Calculated properties

Crystal & Space group & System & Method & Result \\
\hline
BaMgPH & P63mc & biaxial ε∥ = -3%, (0001) plane & HSE06 & minimum optical phonon frequency ω_min at the Γ point (imaginary modes negative) 68.42 cm⁻¹ \\
Mg6SnO8 & Fm-3m & - & PBEsol+D3(BJ) & minimum optical phonon frequency ω_min at the Γ point (imaginary modes negative) 186.3 cm⁻¹; mean electronic dielectric constant ε∞ 3.237; directionally averaged long-wavelength refractive index 1.799; linear birefringence (e-ray index minus o-ray index) 0.000 \\
ZrNb2WS8 & P3m1 & - & r²SCAN+D3(BJ) & minimum optical phonon frequency ω_min at the Γ point (imaginary modes negative) 15.20 cm⁻¹ \\
ZrRhCuSi2 & I-4m2 & - & PET-OMat-S (machine-learned potential) & minimum optical phonon frequency ω_min at the Γ point (imaginary modes negative) 129.0 cm⁻¹ \\